DFT results

Zr6TiAl5 (Immm) by r²SCAN -> heat of formation -0.4 eV atom⁻¹
Rb2CuHgBr5 (Cmc21) by r2SCAN+rVV10 -> heat of formation -1.1 eV atom⁻¹
BaRuAs (P4/nmm) by r2SCAN+rVV10 -> heat of formation -0.8 eV atom⁻¹
CsKHgO2 (I4mm) by r²SCAN -> heat of formation -1.1 eV atom⁻¹
Tl2SrCaCl6 (R3) by r2SCAN+rVV10 -> heat of formation -2.2 eV atom⁻¹
Bi2CrSe4Cl (C2/m) by r2SCAN+rVV10 -> heat of formation -0.7 eV atom⁻¹
Ti2Pt9Cu (P4/mmm) by r²SCAN -> heat of formation -0.7 eV atom⁻¹
Hf5Ti2In5 (C2/m) by r²SCAN -> heat of formation -0.2 eV atom⁻¹
Ba2Sr4Ca3 (Fmmm) by r²SCAN -> heat of formation 0.0 eV atom⁻¹
MgIn2Se4 (magnesium indium selenide) (P-1) by r2SCAN+rVV10 -> heat of formation -0.9 eV atom⁻¹
Pt4CuAl3 (I4/mmm) by r²SCAN -> heat of formation -0.9 eV atom⁻¹
HfGa2 (Imma) by r²SCAN -> heat of formation -0.5 eV atom⁻¹